Simulation summary

At the PBEsol level, Mn4Si3Ge [R3] (remark: doubtful: the average over energy may be far from the value at the Fermi level itself, and can even change the other way) shows a spin polarization ratio near the Fermi energy of -21.16 %.
At the PBEsol level, YScInN3 [Pmmm] shows a CBM effective mass of 0.26 m_e.
According to rev-vdW-DF2, an atomically thin sheet of Ge2SSe [P2_1/m] (3 ML) has an electron affinity of 3.79 eV.
At the PBEsol level, the (010) surface of Ge2BiSbTe5 [Cm] (6.1 Å film) shows an avg. NN distance rNN of 2.756 Å, a separation of the film's two opposite outermost atomic planes of 3.643 Å and a minimum distance between any two atoms of 2.695 Å.
At the PBEsol level, a slab cut parallel to the (10-10) plane of TaNbC2 (thickness of about 8 Å, with substitution of the outermost C by P) shows an avg. NN distance rNN of 2.246 Å, a thickness d from the bottommost to the topmost atom of 8.125 Å and a distance from a substituted site to the nearest host atom in the film of 2.539 Å.
At the revPBE+D3(BJ) level, a CaC2-type LuC2(100) slab [I4/mmm] (t_film = 3.5 Å) shows a DOS near EF (about ±0.2 eV) of 0.250 states/eV per atom.
At the PET-OMat-S (machine-learned potential) level, a neutral cadmium monovacancy (VCd) (site 2 of 2) in Cd3ZnS4 [P-42m] (biaxially strained by -0.5% in the (001) plane, supercell of 32 atoms, pure-element chemical potentials) shows a formation enthalpy of 3.77 eV.
According to PBE+D3(BJ), an atomically thin sheet of TaS2 [R-3m] (3 ML) has a DOS near EF (about ±0.2 eV) of 0.480 states/eV per atom.
At the PBE level, an In2AlSb3(11-20) slab [P3m1] (t_film = 6.8 Å) shows an ionisation energy of 4.56 eV.
According to LDA, In2Al2GaAs5 [C2] has a formation energy of -0.35 eV per atom.
According to PBE+D3(BJ), In6AlP2As5 [P1] has a calculated occupied-unoccupied gap of 0.196 eV.
At the PBEsol level, an AgInSn(010) slab [Amm2] (t_film = 8.7 Å) (remark: doubtful) shows a DOS near EF (about ±0.2 eV) of 0.338 states/eV per atom.
According to PET-OMAD-S+D3(BJ) (machine-learned potential), HfSn2S5Se [Cm] has a lowest zone-centre optic mode frequency (negative when imaginary) of 39.95 cm⁻¹.
According to PBE+D3, a CdZnSeTe(11-20) slab [R3m] (t_film = 6.4 Å) has an electron affinity of 3.78 eV.
According to r2SCAN, TiRuSi [Pnma] (remark: doubtful: the average over energy may be far from the value at the Fermi level itself, and can even change the other way) has a DOS near EF (about ±0.4 eV) of 0.444 states/eV per atom.
At the LDA level, a MoRuN2(100) slab [Pnnm] (t_film = 4.9 Å) shows a work function Φ of 5.22 eV.
At the PBE level, Li2NbBiO6 [R-3] shows a harmonic average of the effective mass of holes over crystal directions of 2.127 m_e.
At the PBEsol level, a MoPt2-type VNi2(100) slab (t_film = 6.2 Å) shows a DOS near EF (about ±0.2 eV) of 1.161 states/eV per atom.
According to PBEsol, a diamond-cubic Ge(001) slab (hydrogen-terminated film, 7.1 Å thick) has a slab thickness between the outermost non-H nuclei of 5.590 Å and a minimum interatomic distance excluding H atoms of 2.441 Å.
According to HSE06@PBE, a HfSiO4(001) slab [P2_1/c] (t_film = 10.0 Å) has a calculated direct band gap of 5.056 eV.
According to r2SCAN+D3(BJ), a GaAl2NAs2(100) slab [Imm2] (t_film = 5.7 Å) has a calculated Eg of 0.91 eV.
At the PBEsol level, a slab cut parallel to the (100) plane of BaSi (thickness: approx. 7 Å) shows a DOS near EF (about ±0.2 eV) of 0.829 states/eV per atom.
According to PBE, the (100) surface of TlBiSSe [C2/m] (15.1 Å film) has an ionisation energy of 4.29 eV.
At the PBEsol level, CaCo2P2 [I4/mmm] shows a total magnetic moment per atom of 0.21 μB/atom.